First-principles data

| Formula | Symmetry | Case | Method | Remark | Result | experimental value |
|---|---|---|---|---|---|---|
| Nd3Y4Pt3 | P6_3mc | - | r²SCAN | 4f levels left out | calculated electronic band gap 0.00 eV | - |
| Re25Cd4 | I-43m | ISPIN = 1 | r²SCAN | - | theoretical density 18.89 g/cm³; cohesive energy E_c 6.50 eV atom⁻¹; DOS(E_F) 0.51 per eV per atom | - |
| KSr3Ge2Ta2O12 | Pn-3m | - | r²SCAN | the magnetic order is undecided | site magnetic moment (max.) 0.20 Bohr magnetons; μ_0M_s 0.05 T; abs((N_↑ − N_↓)/(N_↑ + N_↓)) at E_F 97 %; min(E_non-FM) − E_FM 3 meV per magnetic atom | - |
| MnOs2 | P2/m | - | r²SCAN | - | compression modulus 263 GPa | - |
| HfW2B3 (041) | Cmcm | - | r²SCAN | - | γ_surf 3.26 J/m2 | - |
| CsOs16Si14Sb2 | I4/mmm | - | r²SCAN | - | cell volume per atom 15.1 Å³/atom | - |
| La2NdCuAl2O9 | P2/c | - | HSE | 4f levels left out | calculated electronic band gap 1.87 eV | - |
| Th2Ni3 | Cmcm | - | r²SCAN | - | calculated electronic band gap 0.00 eV | - |
| NbRuSb half-Heusler | - | start: r²SCAN | G₀W₀@r²SCAN | - | minimum direct band gap E_g (G0W0 on r2SCAN) 1.76 eV; lowest direct bandgap relative to the fundamental bandgap (one-shot GW from r2SCAN) 1.17 eV | - |
| SiTe2 | I4_1/acd | ISPIN = 1 | r²SCAN+rVV10 | - | theoretical density 4.61 g/cm³; cohesive energy E_c 3.34 eV atom⁻¹ | SiTe2 (phase not stated): density = 4.39 g/cm³ |
| GaAl4As5 | P21 | - | r²SCAN+rVV10 | - | net magnetization 0.00 Bohr magnetons per atom | - |
| W2Co3Ge | P6_3/mmc | - | GGA-PBEsol | - | theoretical density 14.11 g/cm³; decomposition energy (negative if stable) 3 meV atom⁻¹; DOS(E_F) 1.17 per eV per atom | - |